Calculated properties

Compound; Symmetry; System; Theory; Remark; Result
tetragonal Si3Zr; I4/mmm; -; PBEsol; doubtful; ⟨vF⟩ 5.450 10⁵ m/s
orthorhombic Pt3Sn2Zn3; Pmm2; -; PET-OMAD-S (machine-learned potential); -; E_f -0.29 eV per atom
rhombohedral CHf2Si; R-3m; -; PBE; -; cell volume per atom 15.6 Å³ per atom
ZnSiO3; Ibam; -1% uniaxial strain along [010]; LDA; -; calculated min. direct gap 3.633 eV
trigonal Au3RbSe2; P-3m1; +2.4% isotropic strain within the (0001) plane; HSE06@PBE; -; calculated bandgap 1.95 eV
Zn2ZrTiO6; C2/m; +2% biaxial strain in the (001) plane; rigid-ion Morse (force field); -; cell volume per atom 12.7 Å³ per atom
monoclinic Ga3InN4; Pm; uniaxial strain ε = -1% along [010]; PBE; -; cell volume per atom 12.7 Å³ per atom
trigonal MgSe2Zn; P3m1; +0.8% isotropic strain within the (0001) plane; PBE0@PBE; -; calculated bandgap 3.33 eV
PtCoB2; I-4m2; +0.5% biaxial strain in the (001) plane; PBE; -; cell volume per atom 9.4 Å³ per atom
NiSi2; I4/mcm; -; LDA; -; density of states N(E) averaged over approximately EF ± 0.2 eV 0.311 states/eV per atom
zinc-blende GeSn; -; -; LAK; without LO-TO splitting; highest-frequency Γ mode without LO–TO splitting 230 1/cm
MnCo; Pm-3m; -; LDA; -; "density of states N(E) averaged over approximately EF ± 0.2 eV 1.038 states/eV per atom; ⟨vF⟩ 2.691 10⁵ m/s; spin polarization around the Fermi energy 78.45 %; maximum site-projected spin moment 2.520 Bohr magnetons"